Calculated properties

formula; case; method; remark; quadrupole coupling C_Q of ¹⁷O [MHz]; field-gradient asymmetry η
a-InGaZnO4 (low density, 4.75 g/cc); "O atom (neighbours Ga at 1.92 Å (which has 3 O), Zn at 2.09 Å (4 O), In at 2.22 Å (4 O), In at 2.25 Å (5 O); 2.49 Å from the defect) at an O vacancy holding one H (charge +1; as H on metal; the missing O was bonded to 2 In and 1 Ga; nearest metals Ga at 1.7 Å, In at 2.0 Å, In at 2.4 Å, Ga at 3.3 Å and Zn at 3.8 Å)"; r²SCAN; "such values missed their lab check; a learned potential made the glass"; 3.26; 0.59